[DFT-r2SCAN] CaPdZnGa (11-20) in R3m, 8.7 Å film: work function φ = 3.85 eV